Formula; System; Functional; Remark; Result
gas-phase ligand exchange Ru(C2H5)Cp(CO)2 + AlI3 → RuCpI(CO)2 + Al(C2H5)I2; -; transition-state theory with Eckart tunneling on r²SCAN-D4//ωB97X-D3(BJ); not checked against measurements; "common logarithm of the high-pressure limiting rate coefficient in cm³ molecule⁻¹ s⁻¹ at 100 °C -20.2; common logarithm of the high-pressure limiting rate coefficient in cm³ molecule⁻¹ s⁻¹ at 200 °C -19.4; common logarithm of the high-pressure limiting rate coefficient in cm³ molecule⁻¹ s⁻¹ at 300 °C -18.9; common logarithm of the high-pressure limiting rate coefficient in cm³ molecule⁻¹ s⁻¹ at 400 °C -18.5"
the gas-phase protolysis Zn(C2H5)2 + CH3OH → Zn(C2H5)(CH3O) + C2H6; -; transition-state theory with Eckart tunneling on PW6B95-D3(BJ)//ωB97X-D3(BJ); the same calculation in ωB97M-V missed its lab check on rates; "common logarithm of the high-pressure limiting rate coefficient in cm³ molecule⁻¹ s⁻¹ at 100 °C -22.6; common logarithm of the high-pressure limiting rate coefficient in cm³ molecule⁻¹ s⁻¹ at 200 °C -20.9; common logarithm of the high-pressure limiting rate coefficient in cm³ molecule⁻¹ s⁻¹ at 300 °C -19.7; common logarithm of the high-pressure limiting rate coefficient in cm³ molecule⁻¹ s⁻¹ at 400 °C -18.9"
metathesis reaction SiHCl3 + SiH(CH3)3 → SiH2Cl2 + SiCl(CH3)3 in the gas phase; -; transition-state theory with Eckart tunneling on PW6B95-D3(BJ)//ωB97X-D3(BJ); not checked against measurements; "common logarithm of the high-pressure limiting rate coefficient in cm³ molecule⁻¹ s⁻¹ at 100 °C -35.3; common logarithm of the high-pressure limiting rate coefficient in cm³ molecule⁻¹ s⁻¹ at 200 °C -31.0; common logarithm of the high-pressure limiting rate coefficient in cm³ molecule⁻¹ s⁻¹ at 300 °C -28.1; common logarithm of the high-pressure limiting rate coefficient in cm³ molecule⁻¹ s⁻¹ at 400 °C -26.1"
IrH(CO)3 + H2 → IrH3(CO)3 (gas phase, oxidative addition); -; transition-state theory with Eckart tunneling on PW6B95-D3(BJ)//ωB97X-D3(BJ); "the same calculation in ωB97M-V missed its lab check on rates; may be far slower at low pressure"; "common logarithm of the high-pressure limiting rate coefficient in cm³ molecule⁻¹ s⁻¹ at 100 °C -11.4; common logarithm of the high-pressure limiting rate coefficient in cm³ molecule⁻¹ s⁻¹ at 200 °C -11.2; common logarithm of the high-pressure limiting rate coefficient in cm³ molecule⁻¹ s⁻¹ at 300 °C -11.0; common logarithm of the high-pressure limiting rate coefficient in cm³ molecule⁻¹ s⁻¹ at 400 °C -10.8"
RhCl(PF3) + SiH4 → RhH(SiH3)Cl(PF3) (gas phase, oxidative addition); -; transition-state theory with Eckart tunneling on CCSD(T)//ωB97X-D3(BJ); "the same calculation in ωB97M-V missed its lab check on rates; needs a change of spin, so may be far slower; may be far slower at low pressure; a path in another spin may be far faster; its basis overbinds saddles with such heavy atoms, so the barrier is probably too low"; "log10 k_HPL (triplet pathway, T = 100 °C, k in cm³/molecule/s) -18.7; log10 k_HPL (triplet pathway, T = 200 °C, k in cm³/molecule/s) -17.4; log10 k_HPL (triplet pathway, T = 300 °C, k in cm³/molecule/s) -16.5; log10 k_HPL (triplet pathway, T = 400 °C, k in cm³/molecule/s) -15.8"
the gas-phase ligand exchange ZnCl2 + SiH2Cl2 → ZnHCl + SiHCl3; -; transition-state theory with Eckart tunneling on PW6B95-D3(BJ)//ωB97X-D3(BJ); not checked against measurements; "common logarithm of the high-pressure limiting rate coefficient in cm³ molecule⁻¹ s⁻¹ at 100 °C -24.6; common logarithm of the high-pressure limiting rate coefficient in cm³ molecule⁻¹ s⁻¹ at 200 °C -22.3; common logarithm of the high-pressure limiting rate coefficient in cm³ molecule⁻¹ s⁻¹ at 300 °C -20.9; common logarithm of the high-pressure limiting rate coefficient in cm³ molecule⁻¹ s⁻¹ at 400 °C -19.8"
ligand-exchange channel of the gas-phase ZrCl4 + SiH3N(CH3)2 reaction leading to Zr(N(CH3)2)Cl3 + SiH3Cl; -; transition-state theory with Eckart tunneling on PW6B95-D3(BJ)//ωB97X-D3(BJ); not checked against measurements; "common logarithm of the high-pressure limiting rate coefficient in cm³ molecule⁻¹ s⁻¹ at 100 °C -18.8; common logarithm of the high-pressure limiting rate coefficient in cm³ molecule⁻¹ s⁻¹ at 200 °C -18.0; common logarithm of the high-pressure limiting rate coefficient in cm³ molecule⁻¹ s⁻¹ at 300 °C -17.5; common logarithm of the high-pressure limiting rate coefficient in cm³ molecule⁻¹ s⁻¹ at 400 °C -17.1"
gas-phase oxidative addition Rh(EtCp)(CO) + NH3 → RhH(EtCp)(NH2)(CO); -; transition-state theory with Eckart tunneling on PBE0-D3(BJ)//ωB97X-D3(BJ); "the same calculation in ωB97M-V missed its lab check on rates; may be far slower at low pressure; the pair may be trapped as a complex"; "common logarithm of the high-pressure limiting rate coefficient in cm³ molecule⁻¹ s⁻¹ at 100 °C -14.2; common logarithm of the high-pressure limiting rate coefficient in cm³ molecule⁻¹ s⁻¹ at 200 °C -14.2; common logarithm of the high-pressure limiting rate coefficient in cm³ molecule⁻¹ s⁻¹ at 300 °C -14.1; common logarithm of the high-pressure limiting rate coefficient in cm³ molecule⁻¹ s⁻¹ at 400 °C -14.1"
gas-phase reaction MoO2Br2 + B(OH)(OSiH3)2 → MoO(OB(OSiH3)2)(OH)Br2; "second reactant: a molecular model of boron's hydroxyl; surface modeled: silica"; transition-state theory with Eckart tunneling on ωB97M-V//ωB97X-D3(BJ); "not checked against measurements; part of the path wasn't followed, so the barrier may be higher"; "common logarithm of the high-pressure limiting rate coefficient in cm³ molecule⁻¹ s⁻¹ at 100 °C -27.8; common logarithm of the high-pressure limiting rate coefficient in cm³ molecule⁻¹ s⁻¹ at 200 °C -25.4; common logarithm of the high-pressure limiting rate coefficient in cm³ molecule⁻¹ s⁻¹ at 300 °C -23.8; common logarithm of the high-pressure limiting rate coefficient in cm³ molecule⁻¹ s⁻¹ at 400 °C -22.7"
vapor-phase conversion of GaF3 and CH3 into GaF2 and CH3F by an abstraction mechanism; -; transition-state theory with Eckart tunneling on ωB97M-V//ωB97X-D3(BJ); -; "common logarithm of the high-pressure limiting rate coefficient in cm³ molecule⁻¹ s⁻¹ at 100 °C -27.8; common logarithm of the high-pressure limiting rate coefficient in cm³ molecule⁻¹ s⁻¹ at 200 °C -24.5; common logarithm of the high-pressure limiting rate coefficient in cm³ molecule⁻¹ s⁻¹ at 300 °C -22.3; common logarithm of the high-pressure limiting rate coefficient in cm³ molecule⁻¹ s⁻¹ at 400 °C -20.7"
insertion SiCl4(g) + SiF2(g) → SiCl3SiClF2(g); -; transition-state theory with Eckart tunneling on PW6B95-D3(BJ)//ωB97X-D3(BJ); "the same calculation in ωB97M-V missed its lab check on rates; may be far slower at low pressure"; "common logarithm of the high-pressure limiting rate coefficient in cm³ molecule⁻¹ s⁻¹ at 100 °C -23.2; common logarithm of the high-pressure limiting rate coefficient in cm³ molecule⁻¹ s⁻¹ at 200 °C -21.3; common logarithm of the high-pressure limiting rate coefficient in cm³ molecule⁻¹ s⁻¹ at 300 °C -20.0; common logarithm of the high-pressure limiting rate coefficient in cm³ molecule⁻¹ s⁻¹ at 400 °C -19.1"
gas-phase ligand exchange Pt(CH3)2(cod) + SiH2Cl2 → Pt(CH3)(cod)Cl + SiH2ClCH3; cod: 1,5-cyclooctadiene; transition-state theory with Eckart tunneling on PW6B95-D3(BJ)//ωB97X-D3(BJ); "not checked against measurements; part of the path wasn't followed, so the barrier may be higher"; "common logarithm of the high-pressure limiting rate coefficient in cm³ molecule⁻¹ s⁻¹ at 100 °C -31.1; common logarithm of the high-pressure limiting rate coefficient in cm³ molecule⁻¹ s⁻¹ at 200 °C -28.0; common logarithm of the high-pressure limiting rate coefficient in cm³ molecule⁻¹ s⁻¹ at 300 °C -25.9; common logarithm of the high-pressure limiting rate coefficient in cm³ molecule⁻¹ s⁻¹ at 400 °C -24.4"
gas-phase reaction HfCp2Cl2 + cyclo[CH2SiH2CH2SiH2] → Hf(CH2SiH2CH2SiH2Cl)Cp2Cl; "second reactant: a molecular model of a carbosilane ring of two Si; surface modeled: a low-k organosilicate"; transition-state theory with Eckart tunneling on ωB97M-V//ωB97X-D3(BJ); "not checked against measurements; another of the model's groups binds in the highest saddle, which may lie too low"; "common logarithm of the high-pressure limiting rate coefficient in cm³ molecule⁻¹ s⁻¹ at 100 °C -38.6; common logarithm of the high-pressure limiting rate coefficient in cm³ molecule⁻¹ s⁻¹ at 200 °C -33.9; common logarithm of the high-pressure limiting rate coefficient in cm³ molecule⁻¹ s⁻¹ at 300 °C -30.7; common logarithm of the high-pressure limiting rate coefficient in cm³ molecule⁻¹ s⁻¹ at 400 °C -28.5"
the gas-phase protolysis WF6 + HCl → WClF5 + HF; -; transition-state theory with Eckart tunneling on ωB97M-V//ωB97X-D3(BJ); "this method missed its lab check on rates; part of the path wasn't followed, so the barrier may be higher"; "common logarithm of the high-pressure limiting rate coefficient in cm³ molecule⁻¹ s⁻¹ at 100 °C -28.0; common logarithm of the high-pressure limiting rate coefficient in cm³ molecule⁻¹ s⁻¹ at 200 °C -24.7; common logarithm of the high-pressure limiting rate coefficient in cm³ molecule⁻¹ s⁻¹ at 300 °C -22.6; common logarithm of the high-pressure limiting rate coefficient in cm³ molecule⁻¹ s⁻¹ at 400 °C -21.1"
gas-phase ligand exchange Ir(Me-amd)(CO)2 + BH3 → IrH(CO)2 + BH2N(C(CH3)(NCH3))(CH3); Me-amd: N,N'-dimethylacetamidinate; transition-state theory with Eckart tunneling on PBE0-D3(BJ)//ωB97X-D3(BJ); "not checked against measurements; in ωB97M-V at 300 °C it's limited by the products' separation, so only an upper bound; overstated, as the saddle lies below the reactants; the pair may be trapped as a complex"; "common logarithm of the high-pressure limiting rate coefficient in cm³ molecule⁻¹ s⁻¹ at 100 °C -10.3; common logarithm of the high-pressure limiting rate coefficient in cm³ molecule⁻¹ s⁻¹ at 200 °C -9.7; common logarithm of the high-pressure limiting rate coefficient in cm³ molecule⁻¹ s⁻¹ at 300 °C -9.4; common logarithm of the high-pressure limiting rate coefficient in cm³ molecule⁻¹ s⁻¹ at 400 °C -9.2"
H + AlF3 → HF + AlF2 (abstraction, gas phase); -; transition-state theory with Eckart tunneling on ωB97M-V//ωB97X-D3(BJ); -; "common logarithm of the high-pressure limiting rate coefficient in cm³ molecule⁻¹ s⁻¹ at 100 °C -21.8; common logarithm of the high-pressure limiting rate coefficient in cm³ molecule⁻¹ s⁻¹ at 200 °C -19.3; common logarithm of the high-pressure limiting rate coefficient in cm³ molecule⁻¹ s⁻¹ at 300 °C -17.7; common logarithm of the high-pressure limiting rate coefficient in cm³ molecule⁻¹ s⁻¹ at 400 °C -16.5"
the gas-phase protolysis SiCl4 + HI → SiCl3I + HCl; -; transition-state theory with Eckart tunneling on CCSD(T)//ωB97X-D3(BJ); "the same calculation in ωB97M-V missed its lab check on rates; its basis overbinds saddles with such heavy atoms, so the barrier is probably too low"; "common logarithm of the high-pressure limiting rate coefficient in cm³ molecule⁻¹ s⁻¹ at 100 °C -39.3; common logarithm of the high-pressure limiting rate coefficient in cm³ molecule⁻¹ s⁻¹ at 200 °C -33.6; common logarithm of the high-pressure limiting rate coefficient in cm³ molecule⁻¹ s⁻¹ at 300 °C -29.9; common logarithm of the high-pressure limiting rate coefficient in cm³ molecule⁻¹ s⁻¹ at 400 °C -27.3"
gas-phase ligand-exchange route leading from WO2Cl2 + SiH3N(CH3)2 to WO2(N(CH3)2)Cl + SiH3Cl; -; transition-state theory with Eckart tunneling on PW6B95-D3(BJ)//ωB97X-D3(BJ); not checked against measurements; "common logarithm of the high-pressure limiting rate coefficient in cm³ molecule⁻¹ s⁻¹ at 100 °C -18.0; common logarithm of the high-pressure limiting rate coefficient in cm³ molecule⁻¹ s⁻¹ at 200 °C -17.6; common logarithm of the high-pressure limiting rate coefficient in cm³ molecule⁻¹ s⁻¹ at 300 °C -17.3; common logarithm of the high-pressure limiting rate coefficient in cm³ molecule⁻¹ s⁻¹ at 400 °C -17.0"
addition reaction MoO2I2 + BH3 → MoH(O)(BH2O)I2 in the gas phase; -; transition-state theory with Eckart tunneling on CCSD(T)//ωB97X-D3(BJ); "not checked against measurements; in ωB97M-V at 300 °C it's limited by collisions, so only an upper bound; one step's saddle wasn't found in DFT; overstated, as the saddle lies below the reactants; may be far slower at low pressure; its basis overbinds saddles with such heavy atoms, so the barrier is probably too low"; "common logarithm of the high-pressure limiting rate coefficient in cm³ molecule⁻¹ s⁻¹ at 100 °C -9.2; common logarithm of the high-pressure limiting rate coefficient in cm³ molecule⁻¹ s⁻¹ at 200 °C -9.2; common logarithm of the high-pressure limiting rate coefficient in cm³ molecule⁻¹ s⁻¹ at 300 °C -9.3; common logarithm of the high-pressure limiting rate coefficient in cm³ molecule⁻¹ s⁻¹ at 400 °C -9.5"
gas-phase protolysis Ir(MeCp)(cod) + HI → Ir(cod)I + MeCpH; MeCpH: 1-methylcyclopentadiene, cod: 1,5-cyclooctadiene; transition-state theory with Eckart tunneling on PBE0-D3(BJ)//ωB97X-D3(BJ); the same calculation in ωB97M-V missed its lab check on rates; "common logarithm of the high-pressure limiting rate coefficient in cm³ molecule⁻¹ s⁻¹ at 100 °C -21.5; common logarithm of the high-pressure limiting rate coefficient in cm³ molecule⁻¹ s⁻¹ at 200 °C -20.0; common logarithm of the high-pressure limiting rate coefficient in cm³ molecule⁻¹ s⁻¹ at 300 °C -19.0; common logarithm of the high-pressure limiting rate coefficient in cm³ molecule⁻¹ s⁻¹ at 400 °C -18.2"
metathesis reaction WCl5 + Zn(C2H5)2 → W(C2H5)Cl4 + Zn(C2H5)Cl in the gas phase; -; transition-state theory with Eckart tunneling on PW6B95-D3(BJ)//ωB97X-D3(BJ); "not checked against measurements; overstated, as the saddle lies below the reactants; strong spin-orbit coupling is left out"; "common logarithm of the high-pressure limiting rate coefficient in cm³ molecule⁻¹ s⁻¹ at 100 °C -12.4; common logarithm of the high-pressure limiting rate coefficient in cm³ molecule⁻¹ s⁻¹ at 200 °C -13.1; common logarithm of the high-pressure limiting rate coefficient in cm³ molecule⁻¹ s⁻¹ at 300 °C -13.6; common logarithm of the high-pressure limiting rate coefficient in cm³ molecule⁻¹ s⁻¹ at 400 °C -13.9"
RhCl(CO) + SiH2Cl2 → Rh(SiH2Cl)Cl2(CO) (gas phase, oxidative addition); -; transition-state theory with Eckart tunneling on CCSD(T)//ωB97X-D3(BJ); "the same calculation in ωB97M-V missed its lab check on rates; a lower saddle may exist; needs a change of spin, so may be far slower; overstated, as the saddle lies below the reactants; may be far slower at low pressure; its basis overbinds saddles with such heavy atoms, so the barrier is probably too low"; "log10 of the singlet-channel high-pressure limiting rate coefficient in cm³ molecule⁻¹ s⁻¹ at 100 °C -9.6; log10 of the singlet-channel high-pressure limiting rate coefficient in cm³ molecule⁻¹ s⁻¹ at 200 °C -10.1; log10 of the singlet-channel high-pressure limiting rate coefficient in cm³ molecule⁻¹ s⁻¹ at 300 °C -10.8; log10 of the singlet-channel high-pressure limiting rate coefficient in cm³ molecule⁻¹ s⁻¹ at 400 °C -11.3"
the gas-phase protolysis ScCl3 + N2H4 → Sc(NH2NH)Cl2 + HCl; -; transition-state theory with Eckart tunneling on ωB97M-V//ωB97X-D3(BJ); "this method missed its lab check on rates; overstated, as the saddle lies below the reactants; the pair may be trapped as a complex"; "common logarithm of the high-pressure limiting rate coefficient in cm³ molecule⁻¹ s⁻¹ at 100 °C -12.7; common logarithm of the high-pressure limiting rate coefficient in cm³ molecule⁻¹ s⁻¹ at 200 °C -12.4; common logarithm of the high-pressure limiting rate coefficient in cm³ molecule⁻¹ s⁻¹ at 300 °C -12.4; common logarithm of the high-pressure limiting rate coefficient in cm³ molecule⁻¹ s⁻¹ at 400 °C -12.5"
gas-phase formation of Ti(NH2NH)Cl3 and HCl from TiCl4 and N2H4 by protonolysis; -; transition-state theory with Eckart tunneling on CCSD(T)//ωB97X-D3(BJ); "the same calculation in ωB97M-V missed its lab check on rates; its basis overbinds saddles with such heavy atoms, so the barrier is probably too low"; "common logarithm of the high-pressure limiting rate coefficient in cm³ molecule⁻¹ s⁻¹ at 100 °C -16.4; common logarithm of the high-pressure limiting rate coefficient in cm³ molecule⁻¹ s⁻¹ at 200 °C -16.0; common logarithm of the high-pressure limiting rate coefficient in cm³ molecule⁻¹ s⁻¹ at 300 °C -15.6; common logarithm of the high-pressure limiting rate coefficient in cm³ molecule⁻¹ s⁻¹ at 400 °C -15.4"